Simulation summary

With DFT-PBEsol, we obtain for Sr2PbSnO6 (P21/c, no. 14) a transverse speed of sound in a polycrystal of 2.994 km/s and an elastic Debye temperature of 413.2 K. With DFT-HSE06, we obtain for Ta2W5 (C2/m, no. 12) a calculated band gap of 0.0 eV. With DFT-r2SCAN, we obtain for the (100) Ca4Sb2N surface (I4/mmm, no. 139) (7.1 Å film) a work function of 3.5 eV. Calculations on YScAl2O6 (Pmn21, no. 31) with DFT-r2SCAN yield a hole mass (harmonic mean over directions) of 1.103 m_e, a shear modulus (Hill average) of 126.1 GPa, a Young's modulus (Hill average) of 317.4 GPa, an energy of mixing from ScAlO3 and YAlO3 in the Pnma structure of 15.24 meV/atom, a Poisson's ratio (Hill average) of 0.258 and a longitudinal speed of sound in a polycrystal of 8.955 km/s.